Computed values

Crystal & Space group & Functional & Principal EFG component V_zz at the Rb site [×10²¹ V/m²] & Rb quadrupolar asymmetry parameter η_Q & Absolute value of eQV_zz/h at the rubidium nucleus [MHz] & Maximum rubidium nuclear quadrupole resonance (NQR) frequency [MHz] & Principal EFG component V_zz at the Pb site [×10²¹ V/m²] & Pb quadrupolar asymmetry parameter η_Q \\
\hline
RbPbSb & Pnma & r²SCAN+rVV10 & 1.55 & 0.60 & 5.01 & 2.65 & 6.60 & 0.29 \\